Simulation summary

Hf2ZrTi2S10, atomically thin sheet
functional: r2SCAN+rVV10
ionization energy: 6.40 eV

As2S3 (arsenic trisulfide), atomically thin sheet, uniaxial strain of +1% in the sheet plane, transverse to the shortest primitive vector
functional: PBEsol
ionization energy: 5.63 eV

MgAl2H8 (magnesium alanate), atomically thin sheet
functional: r2SCAN
ionization energy: 8.18 eV

Pt3S3Te2Se, atomically thin sheet, +1% in-plane biaxial strain
functional: PBE
remark: doubtful
ionization energy: 5.00 eV

BePTe3, sheet
functional: r2SCAN+D4
ionization energy: 5.03 eV

ZrSnS4, atomically thin sheet, +1% in-plane biaxial strain
functional: HSE06@PBE
ionization energy: 7.28 eV

Ti2Sn2TeS3Se4, atomically thin sheet, constrained to the Hf2Sn2TeS3Se4 lattice
functional: PBE
remark: doubtful
ionization energy: 5.80 eV

WMoO6, sheet, +1.5% uniaxial strain along a shortest lattice vector, other dimensions held
functional: rev-vdW-DF2
remark: doubtful
ionization energy: 8.18 eV

Hf2TiS6, atomically thin sheet, +0.5% in-plane biaxial strain
functional: vdW-DF
ionization energy: 6.38 eV

Sn3PbS2Se2, sheet
functional: PBE0@PBE
remark: doubtful
ionization energy: 5.04 eV

SnSSe, atomically thin sheet
functional: r2SCAN
remark: doubtful
ionization energy: 6.16 eV

MoS2 (molybdenum disulfide), atomically thin sheet
functional: PBEsol
ionization energy: 5.94 eV

WO2 (tungsten dioxide), atomically thin sheet
functional: r2SCAN
ionization energy: 6.67 eV

As2Te3, sheet, +0.75% uniaxial strain along a shortest lattice vector
functional: PBEsol+D3(BJ)
ionization energy: 4.78 eV

SnPtSe4, sheet, -2% biaxial strain in its plane
functional: PBEsol
ionization energy: 5.28 eV

NaNbCl6, sheet, +3% biaxial strain in its plane
functional: PBE
ionization energy: 7.73 eV

SnHfS2Se2, sheet
functional: HSE06
remark: doubtful
ionization energy: 6.23 eV

ordered In0.75Ga0.25Te, atomically thin sheet, +1.5% in-plane biaxial strain
functional: PBE+D3(BJ)
ionization energy: 5.34 eV

BiSbTe3, atomically thin sheet, +0.75% in-plane biaxial strain
functional: PBE+D3
ionization energy: 4.44 eV

MoSeTe, atomically thin sheet
functional: PBEsol
remark: doubtful
ionization energy: 4.84 eV

GeSnS2Se2, sheet, -1.2% uniaxial strain along a shortest lattice vector
functional: HSEsol
ionization energy: 6.43 eV

MoTe2, sheet
functional: r2SCAN
ionization energy: 5.03 eV

HfSSe, sheet
functional: r2SCAN+rVV10
ionization energy: 6.15 eV

ZnCl2 (zinc chloride), atomically thin sheet, +1% in-plane biaxial strain
functional: r2SCAN+D3(BJ)
ionization energy: 8.22 eV